Calculated properties

## freestanding nanosheet of polar Pmn2_1-phase HfO<sub>2</sub> with (101) faces and 6 cation layers, indexed on a 3.4 × 5.1 × 3.8 Å cell, with 1 × (OH⁻ added on the positive face and H⁺ added on the negative face) per 26 Å² cell, faces named by its polarization as cut
one-shot HSE06 on r2SCAN+rVV10 orbitals and geometries results
remark: not checked against measurements
energy of the parent bulk crystal relative to the bulk monoclinic (P21/c) phase: 136.2 meV per cation

## unsupported (001) nanosheet comprising 7 cationic layers of orthorhombic Pca21-Hf<sub>0.5</sub>Zr<sub>0.5</sub>O<sub>2</sub>, polar axis c, Hf and Zr in alternate planes, bare, faces named by its polarization as cut
HSE06 on r2SCAN+rVV10 geometries results
remark: not checked against measurements
energy of the parent bulk crystal relative to the bulk monoclinic (P21/c) phase: 67.1 meV per cation

## unsupported (001) nanosheet comprising 4 cationic layers of orthorhombic Pca21-ZrO<sub>2</sub>, polar axis c, 1×2 cell, with 1 × (O²⁻ added on the positive face and O²⁻ taken off on the negative face) per 53 Å² cell
one-shot HSE06 on r2SCAN+rVV10 orbitals and geometries results
remark: not checked against measurements
energy of the parent bulk crystal relative to the bulk monoclinic (P21/c) phase: 62.4 meV per cation